Calculated properties

When SrLa2Co in R3m is calculated with DFT (r2SCAN), the site moments (Sr) is 0.04 μB and the site moments (Co) is 0.09 μB.